{"formula": "Co7Al", "sg": "Fm-3m", "case": "uniaxial [001] strain of -0.75%", "xc": "PET-OMat-S (machine-learned potential)", "remark": "without LO-TO splitting", "highest optical phonon frequency at Γ [cm-1]": 366}
{"formula": "LaAgMo2O8", "sg": "I-4", "xc": "DFT-r2SCAN", "remark": "without LO-TO splitting", "highest optical phonon frequency at Γ [cm-1]": 892}
{"formula": "V2Ru3Zn", "sg": "P4/mmm", "case": "uniaxial [001] strain of -2.4%", "xc": "DFT-PBEsol", "remark": "without LO-TO splitting", "highest optical phonon frequency at Γ [cm-1]": 288}
{"formula": "BaAg2Sn", "sg": "R-3m", "xc": "SevenNet-0 (machine-learned potential)", "remark": "without LO-TO splitting", "highest optical phonon frequency at Γ [cm-1]": 101}